Calculated properties

monoclinic O2Zr, Mg_Zr–Ta_Zr pair, charge -1 by r²SCAN (remark: such values missed their lab check) => initial-state ΔEB(O 1s), defective minus perfect crystal, for a single atom 3.1 Å from the defect centre (lower signed value of 2 site types there) -0.68 eV, O 1s BE shift vs. defect-free bulk in the initial-state approximation (single atom 3.1 Å from the defect centre, higher-valued of 2 environments at this distance) 0.14 eV, initial-state ΔEB(O 1s), defective minus perfect crystal, for a single atom 3.2 Å from the defect centre (lower signed value of 2 site types there) -0.60 eV, O 1s BE shift vs. defect-free bulk in the initial-state approximation (single atom 3.2 Å from the defect centre, higher-valued of 2 environments at this distance) -0.01 eV, initial-state O 1s BE shift vs. pristine bulk (one atom, 3.8 Å from defect center) 0.05 eV, initial-state O 1s BE shift vs. pristine bulk (one atom, 3.9 Å from defect center) -0.46 eV
beta-Ga2O3 (C2/m), Hf_Ga–H_i pair, charge 0, on the Ga site with 6 O at 1.94 to 2.07 Å by r²SCAN (remark: such values missed their lab check) => initial-state O 1s core-level binding-energy shift relative to the perfect crystal, averaged over 2 atoms 3.5 Å from the defect center -0.04 eV, initial-state O 1s core-level binding-energy shift relative to the perfect crystal, averaged over 2 atoms 5.3 Å from the defect center 0.15 eV
hexagonal La2O3 (P-3m1), point defect Cu_La, charge 0 by r²SCAN (remark: such values missed their lab check) => oxygen 1s initial-state chemical shift in binding energy, referenced to the perfect lattice and averaged over the 3 atoms in the lower-valued of 2 distinct sets lying 2.0 Å from the centre of the defect 0.70 eV, O 1s BE shift vs. defect-free bulk in the initial-state approximation (single atom 2.0 Å from the defect centre, higher-valued of 2 environments at this distance) 0.94 eV, initial-state O 1s BE shift vs. pristine bulk (one atom, 2.9 Å from defect center) -0.44 eV, initial-state O 1s core-level binding-energy shift relative to the perfect crystal, averaged over 2 atoms 3.4 Å from the defect center -0.31 eV, initial-state O 1s BE shift vs. pristine bulk (one atom, 3.9 Å from defect center) -0.01 eV, initial-state O 1s core-level binding-energy shift relative to the perfect crystal, averaged over 2 atoms 4.1 Å from the defect center 0.05 eV
m-HfO2, Lu_Hf–Li_i pair, charge 0 by r²SCAN (remark: such values missed their lab check) => initial-state O 1s core-level binding-energy shift relative to the perfect crystal, averaged over 2 atoms 1.6 Å from the defect center -0.15 eV, initial-state O 1s BE shift vs. pristine bulk (one atom, 2.4 Å from defect center) -0.21 eV, initial-state O 1s BE shift vs. pristine bulk (one atom, 2.6 Å from defect center) -0.20 eV, initial-state O 1s BE shift vs. pristine bulk (one atom, 2.7 Å from defect center) -0.23 eV, initial-state O 1s core-level binding-energy shift relative to the perfect crystal, averaged over 2 atoms 2.8 Å from the defect center 0.10 eV, initial-state O 1s BE shift vs. pristine bulk (one atom, 3.2 Å from defect center) 0.00 eV
cubic O3Y2 (Ia-3), Ge_Y–Ge_Y pair, charge -2, on the Y site with 6 O at 2.25 to 2.33 Å and the Y site with 6 O at 2.28 Å by r²SCAN (remark: such values missed their lab check) => initial-state O 1s BE shift vs. pristine bulk (one atom, 3.7 Å from defect center) 0.04 eV, initial-state ΔEB(O 1s), defective minus perfect crystal, for a single atom 3.8 Å from the defect centre (lower signed value of 2 site types there) -1.39 eV, O 1s BE shift vs. defect-free bulk in the initial-state approximation (single atom 3.8 Å from the defect centre, higher-valued of 2 environments at this distance) -0.16 eV, initial-state O 1s BE shift vs. pristine bulk (one atom, 4.3 Å from defect center) -1.05 eV